Computed values

formula & functional & remark & result \\
\hline
amorphous (Al$_2$O$_3$)$_{0.416}$(HfO$_2$)$_{0.54}$(Ta$_2$O$_5$)$_{0.044}$ & r2SCAN+rVV10 & a learned potential made the glass & density 6.238 g/cm³; Young's modulus 141 GPa; mean coordination of the cations 5.27; mean bond length 1.947 Å; formation energy -3.39 eV/atom \\
amorphous Si57Al43 oxynitride with 49% N & r2SCAN+rVV10 & a learned potential made the glass & density 2.957 g/cm³; Young's modulus 177 GPa; mean coordination of the cations 4.10; mean bond length 1.763 Å; formation energy -2.06 eV/atom \\
amorphous Si$_{0.7}$Ca$_{0.3}$O$_{1.258}$N$_{0.295}$ & r2SCAN+rVV10 & a learned potential made the glass & density 2.680 g/cm³; Young's modulus 86.3 GPa; mean coordination of the cations 4.63; mean bond length 1.964 Å; formation energy -2.71 eV/atom \\
amorphous Si60La24Al16 oxynitride with 59% N & r2SCAN+rVV10 & a learned potential made the glass & density 4.056 g/cm³; Young's modulus 142 GPa; mean coordination of the cations 4.76; mean bond length 2.046 Å; formation energy -2.07 eV/atom \\
amorphous Si35Ti7Te58 oxide & r2SCAN+rVV10 & a learned potential made the glass & density 4.402 g/cm³; Young's modulus 54.2 GPa; mean coordination of the cations 4.14; mean bond length 1.845 Å; formation energy -1.88 eV/atom \\
amorphous (Al$_2$O$_3$)$_{0.71}$(Nb$_2$O$_5$)$_{0.29}$ & r2SCAN+rVV10 & a learned potential made the glass & density 3.836 g/cm³; Young's modulus 141 GPa; mean coordination of the cations 5.02; mean bond length 1.877 Å; formation energy -3.08 eV/atom \\
amorphous Si$_{0.64}$Al$_{0.22}$B$_{0.14}$O$_{1.687}$N$_{0.089}$ & r2SCAN+rVV10 & a learned potential made the glass & density 2.282 g/cm³; Young's modulus 69.6 GPa; mean coordination of the cations 3.86; mean bond length 1.631 Å; formation energy -2.82 eV/atom \\
amorphous Zr$_{0.58}$Y$_{0.42}$O$_{0.858}$N$_{0.621}$ & r2SCAN+rVV10 & a learned potential made the glass & density 5.341 g/cm³; Young's modulus 133 GPa; mean coordination of the cations 5.85; mean bond length 2.225 Å; formation energy -2.84 eV/atom \\
amorphous Ge22In14Te64 & r2SCAN+rVV10 & a learned potential made the glass & density 5.595 g/cm³; Young's modulus 24.4 GPa; mean coordination 2.95; mean bond length 2.773 Å; formation energy -0.0731 eV/atom \\
amorphous (Y$_2$O$_3$)$_{0.538}$(TiO$_2$)$_{0.462}$ & r2SCAN+rVV10 & a learned potential made the glass & density 4.837 g/cm³; Young's modulus 118 GPa; mean coordination of the cations 6.22; mean bond length 2.207 Å; formation energy -3.71 eV/atom \\
amorphous Co61B20Ti19 & DFT (r2SCAN) & a learned potential made the glass & density 7.394 g/cm³; mean coordination 12.2; mean bond length 2.474 Å; formation energy -0.156 eV/atom \\
amorphous W$_{72}$Cu$_{28}$ (at.%) & DFT (r2SCAN) & a learned potential made the glass & density 16.50 g/cm³; mean coordination 12.5; mean bond length 2.788 Å; formation energy 0.459 eV/atom \\
amorphous Al59Ti24Y17 oxide & r2SCAN+rVV10 & a learned potential made the glass & density 3.741 g/cm³; Young's modulus 129 GPa; mean coordination of the cations 5.18; mean bond length 1.954 Å; formation energy -3.36 eV/atom \\
amorphous Zr67B17N16 & DFT (r2SCAN) & a learned potential made the glass & density 6.281 g/cm³; mean coordination 11.0; mean bond length 2.900 Å; formation energy -0.643 eV/atom \\
amorphous Ta58Al31Ti11 oxide & r2SCAN+rVV10 & a learned potential made the glass & density 6.094 g/cm³; Young's modulus 104 GPa; mean coordination of the cations 5.22; mean bond length 1.910 Å; formation energy -3.09 eV/atom \\
amorphous (Al$_2$O$_3$)$_{0.234}$(SiO$_2$)$_{0.377}$(ZnO)$_{0.325}$(Li$_2$O)$_{0.065}$ & r2SCAN+rVV10 & a learned potential made the glass & density 3.274 g/cm³; Young's modulus 91.8 GPa; mean coordination of the cations 4.19; mean bond length 1.814 Å; formation energy -2.73 eV/atom \\